compound  symmetry  case  theory  remark  result
Ga6AlAsSb6  R3m  neutral Ga vacancy (site 6 of 6), 42-atom cell, from the pure elements  MACE-MPA-0 (machine-learned potential)  -  defect formation energy 1.7 eV
kawazulite (Bi₂Te₂Se)  -  Si at the Se position (SiSe), substituted fraction x = 1/7  PET-MAD-S 1.6+D3(BJ) (machine-learned potential)  -  substitution energy 2.8 eV
TiVZn₆  P-6m2  neutral Zn vacancy defect (Va_Zn) (site 2 of 2), 24 atoms per supercell  DFT-r2SCAN  -  mean outward shift of the defect site's first shell of neighbours -0.027 Å; largest shift of a host atom 0.064 Å
LaY₃Zn₃Ga  R3m  -  DFT-r2SCAN  -  energy of formation -0.4 eV/atom
Na₃MgHP₂O₈  P-1  neutral P vacancy defect (VP), 45 atoms per supercell  EV93  -  net spin moment of the cell 0.998 μB; largest spin moment on one atom 0.718 μB
Zr₂TaSi₂ (100) surface  P4/mbm  film thickness 13.7 Å  vdW-DF-C09  doubtful: it includes the strain energy of another functional's geometry  surface energy 3.0 J/m2
YMoN₃  P2₁/m  -  DFT (LDA)  -  mean electron mass 0.80 m_e
Ti₄InC₂P  P-6m2  Ta at the Ti position (TaTi) (site 2 of 2), substituted fraction x = 1/16  DFT (LDA)  doubtful: it includes the strain energy of another functional's geometry  substitution energy 0.2 eV
GaAl₅P₄As₂  Cm  neutral Ga-on-As antisite defect (GaAs) (next to 2 Al and 2 Ga), 36 atoms per supercell  MS2  doubtful: the moment doesn't fit the electron count, so bands are partly filled on this k-mesh  net spin moment of the cell 0.999 μB; largest spin moment on one atom 0.189 μB
Sr₈MgIn₂  Immm  Sn at the In position (SnIn), substituted fraction x = 1/6  DFT-PBEsol  -  substitution energy -0.6 eV
Hf6MnAs2  P-62m  P substituting for As, 1 in 6  DFT-r2SCAN  -  density of states within about 0.4 eV of the Fermi level 0.620 states/eV per atom; spin polarisation near the Fermi level 0.02 %; net spin moment of the cell 8.551 μB; largest spin moment on one atom 2.528 μB
ordered NaCl₀.₈Br₀.₂ (110) surface  C2/m  film thickness 3.8 Å  DFT-PBEsol  -  electron affinity 2.3 eV